Task: estimate the DFT (r2SCAN) result for hexagonal yttrium oxide (space group #164) ([0001], [11-20] shear strain component = +3.6%).
Answer: static ε_r 19
When unstrained Y2O3 (cubic, Ia-3) is measured, the static permittivity is 15.

Task: estimate the DFT (r2SCAN) result for cubic silver arsenate (space group #218) (+3% biaxial strain parallel to (001), zero out-of-plane strain).
Answer: E_strain 13.46 meV/atom and mean in-plane stress σ_∥ (positive = tensile) 4.434 GPa

Q: What does PET-OMat-S (machine-learned potential) give for monoclinic ordered Sn0.75Ge0.25O2 (space group #12)?
A: The Tr(κ_L)/3 at 300 K is 20.16 W/(m·K) and the mean κ_lat of the monoisotopic crystal at T = 300 K is 20.82 W/(m·K).

Q: What does WC give for Sr2SnPbSi (space group Pm) (+2.4% biaxial strain in the (010) plane)?
A: The calculated VBM–CBM gap is 0.0 eV.